Calculated properties

Ti2AlN3 in C2/m by r²SCAN → formation energy -1.68 eV per atom
In2Ga2As3Sb in P3m1 by GGA-PBEsol → formation energy -0.14 eV per atom
PbSi4Ge5 in Cm by revPBE (remark: doubtful: it includes the strain energy of another functional's geometry) → formation energy 0.12 eV per atom
CdSn5O6 in P4mm by DFT-LDA (remark: doubtful: it includes the strain energy of another functional's geometry) → formation energy -1.38 eV per atom
HgGa3 in P63/mmc by SevenNet-0 (machine-learned potential) (remark: doubtful: it relaxed to a cell whose proportions differ from the given one's by over 8%) → formation energy 0.07 eV per atom
Hg2STe in P-4m2 by MACE-MPA-0 (machine-learned potential) → formation energy -0.14 eV per atom
omeiite (OsAs2) in Pnnm by r²SCAN → formation energy -0.30 eV per atom
Zr4In2BO in P-3m1 by GGA-PBEsol → formation energy -0.97 eV per atom
YSc2Ga2N5 in R-3m by GGA-PBEsol → formation energy -1.22 eV per atom
ScNbN2Br2, nanosheet by GGA-PBE (remark: doubtful: it includes the strain energy of another functional's geometry) → formation energy -1.42 eV per atom
MgGdIr4 in F-43m by PET-OMat-S (machine-learned potential) → formation energy -0.52 eV per atom
LaYSc2O6 in P4/mmm by MACE-MPA-0 (machine-learned potential) → formation energy -3.35 eV per atom
Ga3SbN4 in P3m1 by r2SCAN+SOC → formation energy -0.16 eV per atom
CdTaO3 in Pm-3m by GGA-PBE → formation energy -1.99 eV per atom
Mg3Hg3S5Se in P3m1 by revPBE (remark: doubtful: it includes the strain energy of another functional's geometry) → formation energy -0.83 eV per atom
lithium tantalate in Pnma by GGA-PBE (remark: doubtful: it includes the strain energy of another functional's geometry) → formation energy -2.60 eV per atom [experimental value: LiTaO3 (hexagonal, R3c): formation enthalpy = -1419.2 kJ/mol (298 K)]